Simulation summary

Q: What does DFT (r2SCAN) give for the Pd-Au-In compound PdAu₅In₂ (space group Pmm2, No. 25)?
A: The mass per unit volume is 15.27 g cm⁻³, the mean distance to the closest neighbouring atom is 2.856 angstrom, the unit cell dimension a is 4.753 angstrom, the b is 5.766 angstrom, the lattice constant c is 5.242 angstrom and the Pd-site bond length averaged over the 12 nearest neighbours is 2.930 angstrom.

Task: estimate the DFT-PBEsol result for Fe3 S1 Se3 (space group R3̄m, No. 166) (remark: doubtful).
Answer: cell volume per atom 16.4 Å³ per atom

Q: What does DFT (r2SCAN) give for strontium titanium platinum oxide (Sr₂TiPtO₆) (space group P4/mcc, No. 124)?
A: The cell volume per atom is 12.2 Å³ per atom.

Q: What does hybrid DFT (HSE06) give for the Ni-Cu-Al compound NiCuAl₂ (space group Cmme, No. 67) (lattice parameters set to IrCuAl₂ values)?
A: The computed energy band gap is 0.00 eV.

Q: What does DFT-PBEsol give for nickel tin antimonide (Ni₂SnSb) (space group Amm2, No. 38) (remark: doubtful)?
A: The density of states N(E) averaged over approximately EF ± 0.4 eV is 0.480 states/eV per atom.

Q: What does DFT-PBEsol give for TaAu3 (space group Pm-3m)?
A: The enthalpy of formation is 0.27 eV per atom.

Task: estimate the HISS result for Ca2 O10 P2 U1 (space group C2/m, No. 12).
Answer: cell volume per atom 12.9 Å³ per atom

Q: What does PET-OMat-S (machine-learned potential) give for the Re-Ni-Sn compound ReNiSn (space group P4̄3m, No. 215)?
A: The cell volume per atom is 17.1 Å³ per atom.